Calculated properties

At the DFT (r2SCAN) level, tetragonal ScAlN2 (P4/mmm, tetragonal) ((001) in-plane biaxial strain of +2.4%) shows a calculated smallest direct gap of 1.165 eV.